DFT results

Formula, Space group, Case, Theory, Remark, Formation energy [eV]
Y₆InTe₅, C2/m, "neutral V_Y defect (site 1 of 2), 36-atom cell, from the pure elements", r²SCAN, -, 1.2
aluminum niobate (AlNbO₄), C2/c, "neutral V_Nb defect, 24-atom cell, from the pure elements", HSE06, doubtful: it includes the strain energy of another functional's geometry, 17.2